Simulation summary

Within PBE+D3(BJ), ordered In0.75Ga0.25Se (Cm, #8) is found to have a lattice constant a of 16.62 Å, a lattice constant b of 3.964 Å, a lattice constant c of 6.884 Å, a density of 5.396 g/cm³, a mean distance to the nearest neighbour of 2.586 Å and a β of the conventional cell of 97.93 °.